First-principles data

1. loss of one H atom from adsorbed CH₃O to the Rh(111) surface, leaving HCHO* and H*: optB88-vdW//rev-vdW-DF2 (remark: the same calculation in rev-vdW-DF2 missed its lab check) forward activation barrier from the adsorbed reactant 0.67 eV
2. the reaction Ir(CH2CHCHCH2)* → Ir(CH2CHCCH2)* + H* on Ir(111): optB88-vdW//rev-vdW-DF2 (remark: the same calculation in rev-vdW-DF2 missed its lab check) forward activation barrier from the adsorbed reactant 1.00 eV
3. reaction Hdmap* → dmap* + H* on Al-terminated θ-CuAl2(001), Hdmap: 1-dimethylamino-2-propanol, dmap: 1-dimethylamino-2-propoxide: r²SCAN+rVV10//rev-vdW-DF2 (remark: the same calculation in rev-vdW-DF2 missed its lab check) forward activation barrier from the adsorbed reactant 0.26 eV, transition-state energy referenced to the vapor-phase reactant -1.14 eV
4. MoF₅* → MoF₄* + F* on Mo(110) already carrying 23.2 × 10¹⁴ B adatoms/cm², simulation cell of 1.12 nm² in the surface plane: rev-vdW-DF2 (remark: this method missed its lab check on clean surfaces' barriers; a ligand has nearly left the adsorbed molecule; the saddle has no imaginary mode on a rigid slab) forward activation barrier from the adsorbed reactant 0.07 eV